At the HSE06 level, the S-vacancy pair (S$_{C}$–V$_{C}$) in 4H-carborundum (4H polytype, charge +1, spin 1/2, on the hexagonal site of C and the quasi-cubic site of C, about Cs symmetry, nucleus: Si with 4 C at 1.88 to 1.91 Å, 3.1 Å from the atom with the most spin, mean of 2 alike) (remark: the isotropic part lacks core polarization) shows a ²⁹Si a$_{iso}$ of -9.45 MHz and an A$_{dip}$(²⁹Si) (A∥ = A$_{iso}$ + 2A_dip) of -0.90 MHz.